Calculated properties

At the HSE level, ScLiC (space group No. 216) (+1% uniaxial strain along [111]) shows a theoretical direct band gap of 1.700 eV.

At the HSE level, Ga4As3Bi (space group No. 215) shows a lowest zone-centre optic mode frequency (negative when imaginary) of 60.26 cm-1.

At the GGA-PBEsol level, AuZr2C (space group No. 194) shows a B_0 of 159 GPa.

In the lab, PbO2 (plattnerite (tetragonal), P42/mnm) at ambient pressure shows a density of 9.4 g/cm³. According to r²SCAN, PbO2 (space group Pnnm) (at 4.5 GPa) has a lattice constant a of 4.879 Å, a b-axis length of 4.938 Å, a unit-cell parameter c of 3.390 Å, a volumetric mass density of 9.724 g cm⁻³ and a mean nearest-neighbour (NN) spacing of 2.137 Å.

At the r²SCAN level, AgTaF6 (space group R-3m) shows a m_e* of 0.71 mₑ.

At the r²SCAN level, AgTi (space group No. 187) (3 + 3 superlattice) shows a resistivity ρ at 300 K of 70.9 micro-ohm cm.

At the HSE level, Sn2PbMgTe4 (space group No. 10) shows a mean atomic volume of 31.4 Å³ per atom.

At the HSE level, NiC2N2SeS (space group No. 8) shows a theoretical band-gap energy of 2.32 eV.

According to HSE, AuK4HCl2 (space group No. 10) has a theoretical band-gap energy of 3.47 eV.

At the r²SCAN level, Al2RuPt (space group No. 225) shows a formation energy per atom of -0.98 eV atom⁻¹.

According to SevenNet-0 (machine-learned potential), Y2La3Mg (space group No. 123) has a B_0 of 31 GPa.

At the SevenNet-0+D3(BJ) (machine-learned potential) level, InMg2AgO4 (space group No. 121) shows a formation energy per atom of -1.79 eV atom⁻¹.